crystal & system & method & remark & result \\
\hline
bilayer of α-In2Se3-type In2S3 (fourfold side down) in AbBcA CbBaC stacking & sites lettered from the bottom, anions in capitals & optB86b-vdW & not checked against measurements; rough, as the gap is nearly or fully closed; a layer's own planes slip at some shifts, so it may keep its form only by symmetry; sensitive to the choice of valence shells & energy relative to AbBcA BaAcB stacking 0.34 meV per unit cell; interlayer spacing between the facing atomic planes 2.912 Å \\
bilayer of α-In2Se3-type Ga2S3 (fourfold side down) with its upper layer shifted 5/6 of the cell's long diagonal from AbBcA AcCbA stacking & sites lettered from the bottom, anions in capitals, AbBcA BaAcB is at 1/3 & r2SCAN+rVV10 & not checked against measurements & energy relative to AbBcA BaAcB stacking 41.62 meV per unit cell; interlayer spacing between the facing atomic planes 3.458 Å; electrostatic potential step (vacuum above minus below) -3129.1 mV \\